Computed values

With HSE06, we obtain for Nb3Ta2CN4 [P3m1, no. 156] a volume of 10.8 Å³ per atom.
With r²SCAN+SOC, we obtain for Ca3LaFe4C4 [I4mm] (-1% biaxial strain in the (100) plane) a volume of 16.0 Å³ per atom.